{"compound": "CsLaSe₂O₈", "space_group": "No. 164", "method": "r²SCAN", "average electronic part of the relative permittivity": 2.479, "directionally averaged long-wavelength refractive index": 1.575, "birefringence (ne − no)": -0.022}
{"compound": "Mg₂AgInSe₄", "space_group": "No. 121", "system": "+1.5% (100) biaxial strain", "method": "HSE06", "computed VBM–CBM gap [eV]": 2.1}
{"compound": "Mg₂Zn₃S₂SeTe₂", "space_group": "No. 8", "method": "GGA-PBEsol", "remark": "doubtful", "average electronic part of the relative permittivity": 6.542, "directionally averaged long-wavelength refractive index": 2.558}
{"compound": "Hf5Mg", "space_group": "P4/mmm", "method": "GGA-PBEsol", "formation energy per atom [eV/atom]": 0.1}
{"compound": "LaCuSb₂", "space_group": "No. 129", "method": "r²SCAN", "remark": "without LO-TO splitting", "highest Γ-point phonon frequency [1/cm]": 169}
{"compound": "stannite Ag₂CoSnS₄", "system": "-0.8% (100) biaxial strain", "method": "vdW-DF", "maximum site-projected spin moment [Bohr magnetons]": 2.246}
{"compound": "AgCuIn₂Se₄", "space_group": "No. 82", "method": "r²SCAN", "lattice parameter along the a axis [Å]": 5.945, "unit-cell edge length c [Å]": 11.88, "ρ [g/cm^3]": 5.669, "average nearest-neighbor distance [Å]": 2.502, "mean bond length at the Se site for 4-fold coordination [Å]": 2.576}
{"compound": "Sr2Y3ScO8", "space_group": "Pmn21", "method": "r²SCAN", "static k value": 19}